DFT results

Compound	System	Theory	Remark	C_Q(¹⁷O) [MHz]
a-InGaZnO4 obtained at a quenching rate of 3 K ps⁻¹	O atom (bonded to 3 In and 1 Ga; 2.84 Å from the defect) at an O vacancy (charge +2; the missing O was bonded to 1 In, 1 Ga and 1 Zn; nearest metals Ga at 2.2 Å, In at 2.3 Å, Zn at 2.3 Å, Zn at 2.7 Å and Zn at 3.2 Å)	HSE06 on r²SCAN geometries	such values missed their lab check; a learned potential made the glass	-2.55